gas-phase formation of TiBrI3 and HBr from TiBr2I2 and HI by protonolysis by ωB97M-V//ωB97X-D3(BJ) (remark: this method missed its lab check on transition metals' reaction enthalpies) → reaction enthalpy at 298 K 13.1 kJ/mol, Gibbs energy of reaction at 100 °C and 1 bar 15.3 kJ/mol, Gibbs energy of reaction at 200 °C and 1 bar 16.0 kJ/mol, Gibbs energy of reaction at 300 °C and 1 bar 16.7 kJ/mol, Gibbs energy of reaction at 400 °C and 1 bar 17.5 kJ/mol
zinc blende Si0.5Ge0.5, substitutional technetium on the silicon site, an ordered alloy, charge 0, spin 1/2, about D2d symmetry, nucleus: Tc with 4 Ge at 2.42 to 2.43 Å, part of the defect and with the most spin by HSE06 hybrid DFT (remark: transition-metal guests' couplings missed their lab check; the orbital term is left out, and may be large) → principal ⁹⁹Tc hyperfine value (smallest in size) -0.71 MHz, principal ⁹⁹Tc hyperfine value (middle in size) -297 MHz, principal ⁹⁹Tc hyperfine value (largest in size) -297 MHz, core-polarization part of the isotropic ⁹⁹Tc hyperfine coupling -78.5 MHz
a-InGaO (In:Ga = 1:5), O atom (neighbours Ga at 1.89 Å (which has 3 O), Ga at 1.90 Å (4 O), Ga at 1.92 Å (4 O); 2.17 Å from the defect) at an O vacancy holding one H (charge 0; as H on metal; the missing O was bonded to 1 In and 2 Ga; nearest metals Ga at 1.7 Å, In at 1.9 Å, Ga at 2.3 Å, Ga at 3.3 Å and In at 3.4 Å) by r2SCAN meta-GGA (remark: a learned potential made the glass; this form is never the stable one in HSE06) → net s spin on the atom (in its PAW sphere) 0.009 electrons, net p spin on the atom (in its PAW sphere) 0.045 electrons
MFM capacitor at V = 0 (film: Pca21 Hf0.5Zr0.5O2 (001), both electrodes: TiN (111) with Ti termination), 8 cation planes thick, ordered alloy, rock-salt TiN strained to fit the film, abrupt single-domain model, polarization counted from cubic fluorite, polarized from bottom to top, with one O moved from the film's outermost layer into the electrode at the top interface, one per 79 Å², neutral cell by RPBE on r2SCAN+rVV10 geometries (remark: the same calculation in r2SCAN+rVV10 missed its lab check; an electrode reconstructed; the defect may be spread over several sites; the film became distorted at an interface) → energy to move that O into the electrode 0.20 eV
wurtzite GaN alloyed with Be and Zr at 4.17% and 4.17% of the cation sites, respectively, stress-free, one quasi-random Ga44Be2Zr2N48 cell by DFT-LDA (remark: the same calculation in HSE06 missed its lab check) → calculated band gap (counting any defect levels) 2.19 eV
Pca2₁ HfO2 with 6.25% Y on cation sites, compensated by vacancies on 1.56% of O sites, clamped to the polar phase's (111) plane at 0% biaxial strain, in its own lowest orientation, one quasi-random Hf30Y2O63 cell by r2SCAN+rVV10 → volume per cation site 33.51 Å³, mean in-plane stress (positive if tensile) 0.3 GPa
gaseous BH2(NiPr2), name: (diisopropylamino)borane by G0W0@ωB97X-D3(BJ)//ωB97X-D3(BJ) (remark: not checked against measurements) → binding energy of occupied level 15 (counted from the highest, with levels of like energy grouped) 20.1 eV, binding energy of occupied level 16 (counted from the highest, with levels of like energy grouped) 22.5 eV, binding energy of occupied level 17 (counted from the highest, with levels of like energy grouped) 23.7 eV, binding energy of occupied level 18 (counted from the highest, with levels of like energy grouped) 25.1 eV, binding energy of occupied level 19 (counted from the highest, with levels of like energy grouped) 28.2 eV
diamond(100)-(2×1), with one H on each dimer atom, after replacing 7.9 H per nm² by F, reaction H(surface) + HF(g) → F(surface) + H2(g), 1.01 nm² cell by r2SCAN+rVV10 (remark: this method missed its lab check on metals) → mean reaction energy (from zero up to this coverage) 0.72 eV, mean reaction energy (from 4.0 per nm² up to this coverage) 0.78 eV